Computed values

r2SCAN predicts that Rb3Sr2RuO6 (space group C2/m, no. 12) has an energy offset ΔE to the next same-spin valence band of 0.00 eV.
r2SCAN gives MgPdCuZn (space group F-43m, no. 216) a mean Mg Bader volume of 5.3 Å³, a mean Pd Bader volume of 21.7 Å³, a mean Cu Bader volume of 16.2 Å³ and a mean Zn Bader volume of 13.7 Å³.
r2SCAN predicts that HfTiFe2Rh2Al2 (space group P-4m2) has a minimum iron–aluminum bond distance d_min of 2.58 Å, a minimum rhodium–aluminum bond distance d_min of 2.58 Å, a minimum titanium–iron bond distance d_min of 2.58 Å, a minimum titanium–rhodium bond distance d_min of 2.58 Å and a minimum hafnium–rhodium bond distance d_min of 2.64 Å.
r2SCAN predicts that Mn3Co8Si5 (space group Pm-3m, no. 221) has a mean Bader charge on manganese atoms of 0.64 e, a mean Bader charge on cobalt atoms of -0.42 e and a mean Bader charge on silicon atoms of 0.28 e.
r²SCAN+rVV10 shifted to the HSE06 gap gives BaSrZnS3 (space group Pnma) an optical absorption edge at 1 μm⁻¹ (direct transitions only) of 3.39 eV, a calculated absorption edge offset above E_g of 0.27 eV, an optical absorption edge at 10 μm⁻¹ (direct transitions only) of 4.06 eV, an optical absorption coefficient for vertical transitions at a wavelength of 589 nm of 0.00 per μm and an ideal solar conversion efficiency of a 0.5 micron thick PV cell without phonon-assisted absorption of 1.6 %.
r2SCAN predicts that YbFeGe (space group C2/m) has a D(E_F) with spin-orbit interaction of 2.08 per eV per atom.
r2SCAN gives ThPa3O8 (space group R-3m, no. 166) a wavelength of the dip in reflectivity of 570 nm and a minimum reflectance of the dip of 6 %.
r2SCAN predicts that Ti3NiBi (space group P21/m, no. 11) has a mean Bader charge on titanium atoms of 0.98 e, a mean Bader charge on nickel atoms of -1.49 e and a mean Bader charge on bismuth atoms of -1.44 e.
r²SCAN+rVV10 gives C6H5ClN6 (space group Pc) a minimum hydrogen–nitrogen bond distance d_min of 1.01 Å, a minimum carbon–hydrogen bond distance d_min of 1.08 Å, a minimum carbon–nitrogen bond distance d_min of 1.30 Å, a minimum N–N interatomic distance of 1.36 Å and a minimum carbon–chlorine bond distance d_min of 1.75 Å.
r2SCAN predicts that ScNbFeRu (space group P4mm) has an elastic constant C11 of 334 GPa, an elastic constant C12 of 91.9 GPa, an elastic constant C13 of 82.0 GPa, an elastic constant C33 of 287 GPa, an elastic constant C44 of 64.8 GPa and an elastic constant C66 of 72.1 GPa.
r²SCAN+rVV10 gives Cs2Sc2US6 (space group C2/m, no. 12) a U local moment of 1.89 μB.
r2SCAN predicts that Ca3MgPa2N6 (space group C2/m, no. 12) has an electron band mass of 0.89 m0.
r²SCAN+rVV10 predicts that Rb2HfBr4Cl2 (space group C2/m) has a dE_g/dP of -78.9 meV/GPa, a calculated volume deformation potential of the band gap a_V of 1.32 eV, a calculated logarithmic volume derivative of the minimum direct bandgap of 1.34 eV and a bulk modulus (K) of 16.7 GPa.
r2SCAN gives Au4GaSn2Sb (space group P2/m) an Au 5d projected DOS at the Fermi level (states/eV per Au atom) of 0.10, a Ga 4s projected DOS at the Fermi level (states/eV per Ga atom) of 0.096, a Ga 4p projected DOS at the Fermi level (states/eV per Ga atom) of 0.55, a Sn 5s projected DOS at the Fermi level (states/eV per Sn atom) of 0.089, a Sn 5p projected DOS at the Fermi level (states/eV per Sn atom) of 0.56 and a Sb 5s projected DOS at the Fermi level (states/eV per Sb atom) of 0.055.
r²SCAN+U gives ZnCrP2O7 (space group P-1, no. 2) a magnetic moment of 0.00 μB per atom.
r2SCAN gives CsGa3 (space group I-4m2, no. 119) a Cs 5p PDOS per atom integrated over occupied states of 5.9, a normalized first moment of the occupied Cs 5p projected density of states about the VBM of -9.96 eV, a Ga 4s PDOS per atom integrated over occupied states of 1.1, a normalized first moment of the occupied Ga 4s projected density of states about the VBM of -6.06 eV, a Ga 4p PDOS per atom integrated over occupied states of 2.1 and a normalized first moment of the occupied Ga 4p projected density of states about the VBM of -2.96 eV.
r²SCAN+rVV10 shifted to the HSE06 gap predicts that Fr2Pt3S4 (space group Fmmm, no. 69) has a refractive index extrapolated to infinite wavelength of 2.48, an ion-clamped dielectric constant of 6.16, a refractive index at a wavelength of 589 nm of 2.67, a long-wavelength refractive-index anisotropy of 0.160, a birefringence at a wavelength of 589 nm of 0.148 and an Abbe number (ν_d) of 8.7.
r2SCAN gives PuPt2In7 (space group I4/mmm, no. 139) a free-carrier plasma frequency of 3.23 eV, a Fermi-surface rms average of v_F of 3.60 ×10⁵ m/s, a resistivity–mean free path product (ρλ) of 19.7 ×10⁻¹⁶ Ω m², a minimum unscreened plasma frequency of 2.43 eV, a maximum plasma energy ħω_p of 3.56 eV and a ρλ product along the best axis of 17.0 ×10⁻¹⁶ Ω m².
HSE06 predicts that MgIn2SnBr6 (space group R3, no. 146) has a calculated smallest direct band-gap energy E_g,dir of 3.42 eV, a bandgap calculated with spin–orbit coupling (SOC) of 3.28 eV and a calculated smallest direct gap including spin–orbit coupling (SOC) of 3.36 eV.
r2SCAN predicts that ZrRhIrZn (space group F-43m, no. 216) has an ε_2^inter(0.5 eV) of 74, an ε_2^inter(0.75 eV) of 61, an ε_2^inter(1 eV) of 47, an ε_2^inter(1.25 eV) of 38, an ε_2^inter(1.5 eV) of 34 and an ε_2^inter(2 eV) of 14.
r2SCAN gives Ba2Ni2Sb2N (space group C2/m, no. 12) a shear modulus of elasticity of 25.3 GPa, an elastic modulus of 65.3 GPa, a Poisson's ratio ν of 0.29, a density of 6.39 g/cm3, a bulk modulus (K) of 50.2 GPa and an elastic anisotropy index Aᵁ of 0.61.
r2SCAN predicts that Ba3RuN3 (space group Cmcm) has a minimum ruthenium–nitrogen bond distance d_min of 1.85 Å and a minimum barium–nitrogen bond distance d_min of 2.65 Å.
r2SCAN gives Mg5ZnGa6 (space group Immm, no. 71) an EFG tensor eigenvalue V_zz for Zn of -0.83 ×10²¹ V/m², an asymmetry parameter η of the Zn EFG tensor of 0.33, a size of the Zn NMR quadrupolar coupling C_Q of 2.46 MHz and a frequency of the uppermost Zn NQR line of 0.723 MHz.
r2SCAN predicts that Fe5Ir6Ga (space group Cmmm, no. 65) has an atomic volume of 13.5 Å3/atom.